Calculated properties

RbSrBr3 (101) [Pnma] was studied in DFT (r2SCAN), where its E_surf equals 0.22 J m-2.